Calculated properties

YF2 in I4/mmm by r2SCAN meta-GGA => average volume per atom 13.9 A^3/atom
delafossite LaCuO2 in R-3m by HSE06 hybrid DFT => heat of formation -2.43 eV/atom
Sc7In24SbS48 in R3, element: Sb by a learned potential, harmonic, on a structure that the potential relaxed and DFT didn't => lowest Γ-point optical phonon frequency from a machine-learned potential (negative if imaginary) 50 cm⁻¹, MLIP highest zone-center phonon frequency without the non-analytical correction 373 cm⁻¹, lowest vibrational wavenumber among modes that double the unit cell (machine-learned force field, negative when imaginary) 40 cm⁻¹, wavenumber of the largest imaginary mode from a machine-learned force field (written as negative, 0 if absent) 0 cm⁻¹, phonon ω_max (MLIP) 389 cm⁻¹, MLIP-predicted mean phonon wavenumber 201 cm⁻¹
Co8Ir in I4/mmm, dilute Zn dopant by r2SCAN meta-GGA => dilute heat of solution of Zn -0.04 eV, enthalpy of dissolution per Zn atom at saturation 0.44 eV, relaxation volume of the Zn solute -2.6 Å³
Pt5B2 in C2/c, (111) surface by r2SCAN+rVV10 => surface energy per unit area 2.00 J m-2
(001) KLaSi(CN2)4 surface in P2_12_12 by r2SCAN meta-GGA => surface energy per unit area 0.29 J m-2
CaLaNi2 in Amm2 by r2SCAN meta-GGA => total magnetic moment per atom 0.00 μ_B/atom
ZrP2O7 in Pnnm by PBE0 => calculated lowest direct bandgap 6.89 eV, crystallographic density Dx 2.82 g/cm3, energy relative to competing phases 14 meV per atom [observed: ZrP2O7 (cubic, Pa-3): density 3.135 g/cm³]